First-principles data

A surface Rh atom (bonded to 9 Rh, and to Cl of the adsorbate; level with the adsorbate-free surface's top heavy atom; one of 4 alike) beside the adsorbed product of the step WCl5 → WCl4* + Cl* on adsorbate-free Rh (111) facet (θ = 1.01 nm⁻²) was studied in r2SCAN+rVV10 (remark: the product may have lower forms), where its shortest bond length Rh-Rh equals 2.62 Å, its longest bond length Rh-Rh equals 2.72 Å and its bond length Rh-Cl (to the adsorbate) equals 2.43 Å.